Ti₆AlSb (space group Pm-3, cubic) by PBEsol => bulk elastic modulus 124 GPa